Calculated properties

Calculations on ZrPt6Cd (P4/mmm) with DFT-r2SCAN yield a Drude plasma frequency of 4.49 eV, a Fermi-surface rms average of vF of 4.04 ×10⁵ m/s, a ρ0λ product of 11.3 ×10⁻¹⁶ Ω m², a minimum plasma frequency of 4.03 eV, a maximum plasma energy ħω_p of 4.70 eV and a ρλ along the most favorable axis of 10.6 ×10⁻¹⁶ Ω m².
Experimentally, SiO2 (amorphous) has an electronic permittivity of 2.13 (293 K, square of refractive index). Experimentally, SiO2 (quartz (amethyst), P3121) has a size of the birefringence of 0.009 (single crystal). Experimentally, SiO2 (quartz, P3121) has a refractive index of 1.544 (optical frequencies). With r²SCAN shifted to the HSE06 gap, we obtain for siliceous ferrierite (SiO2) (Immm) a refractive index n (λ → ∞) of 1.37, an electronic contribution to the dielectric constant of 1.88, a real part of the complex refractive index at 589 nm of 1.38, a double refraction at long wavelengths of 0.001, a birefringence (λ = 589 nm) of 0.001 and an Abbe number Vd of 86.
With DFT-r2SCAN, we obtain for MgTiAuIn (P4mm) a 3d-projected local density of states at the Fermi level per eV per titanium atom of 0.82, a 5d-projected local density of states at the Fermi level per eV per gold atom of 0.065, a 5s-projected local density of states at the Fermi level per eV per indium atom of 0.079 and a 5p-projected local density of states at the Fermi level per eV per indium atom of 0.24.
With DFT-r2SCAN, we obtain for MgSn2O3 (Pnma) an average volume of magnesium atoms by Bader partitioning of 5.1 Å³, an average volume of tin atoms by Bader partitioning of 21.8 Å³ and an average volume of oxygen atoms by Bader partitioning of 15.1 Å³.
Calculations on ordered YMg0.2Zn0.8 (P4/mmm) with DFT-r2SCAN yield an imaginary part of the dielectric constant due to interband transitions at 0.5 eV of 37, an imaginary part of the dielectric constant due to interband transitions at 0.75 eV of 21, an imaginary part of the dielectric constant due to interband transitions at 1 eV of 24, an imaginary part of the dielectric constant due to interband transitions at 1.25 eV of 21, an imaginary part of the dielectric constant due to interband transitions at 1.5 eV of 22 and an imaginary part of the dielectric constant due to interband transitions at 2 eV of 17.
With r²SCAN+rVV10, we obtain for C11H12Cl2 (P-1) a formation enthalpy of -0.07 eV atom⁻¹.
With r²SCAN+rVV10 shifted to the HSE06 gap, we obtain for Na3Li2I3Br2 (I4/mmm) a refractive index n (λ → ∞) of 1.80, an electronic contribution to the dielectric constant of 3.22, a real part of the complex refractive index at 589 nm of 1.84, a double refraction at long wavelengths of 0.010, a birefringence (λ = 589 nm) of 0.009 and an Abbe number Vd of 27.
With DFT-r2SCAN, we obtain for Sr2AuZn4Sn3 (P-4m2) a Drude plasma frequency of 4.28 eV, a Fermi-surface rms average of vF of 7.84 ×10⁵ m/s, a ρ0λ product of 22.1 ×10⁻¹⁶ Ω m², a minimum plasma frequency of 2.80 eV, a maximum plasma energy ħω_p of 4.85 eV and a ρλ along the most favorable axis of 17.2 ×10⁻¹⁶ Ω m².
With DFT-r2SCAN, we obtain for La3NiGa3Ge2 (P-62m) a reflectance at a wavelength of 450 nm of 56 %, a reflectance at a wavelength of 550 nm of 54 %, a reflectance at a wavelength of 633 nm of 56 % and a reflectance at a wavelength of 650 nm of 55 %.
Calculations on Eu2MgWO6 (I4/m) with r²SCAN shifted to the HSE06 gap yield a calculated absorption onset energy minus bandgap of 0.00 eV, a photon energy at which the direct absorption coefficient reaches 10 μm⁻¹ of 1.43 eV, a direct absorption coefficient at 589 nm of 48 per μm and a theoretical maximum power conversion efficiency of a 0.5 μm thick solar cell from direct absorption of 30.1 %.
With r²SCAN+rVV10, we obtain for C5H6N2O4 (C2/c) a Vzz(N) of -2.54 ×10²¹ V/m², a nitrogen electric field gradient (EFG) asymmetry parameter of 0.02, a magnitude of CQ(N) of 1.25 MHz and a highest pure quadrupole resonance frequency of nitrogen of 0.948 MHz.
Calculations on Sr2LaSnSe5 (Cmc2_1) with r²SCAN+rVV10 yield a total DOS at the Fermi energy calculated with SOC of 0.22 per eV per atom.
With r²SCAN+rVV10, we obtain for Cs2NaMg2H7 (I4/mmm) a me* of 0.70 m_e.
Calculations on Rb2LiUTe4 (P2/m) with r²SCAN+rVV10 yield a first-neighbor distance r(U–Te) of 2.92 Å, a first-neighbor distance r(Li–Te) of 3.04 Å and a first-neighbor distance r(Rb–Te) of 3.58 Å.
Calculations on RbCuMgS2 (Cmme) with r²SCAN+rVV10 shifted to the HSE06 gap yield a refractive index at 589 nm for light polarized along a of 2.12, a nb(589 nm) of 2.09 and an index of refraction along c at a wavelength of 589 nm of 2.14.
Calculations on RhOsO4 (Cmmm) with DFT-r2SCAN yield a formation enthalpy of -1.11 eV atom⁻¹.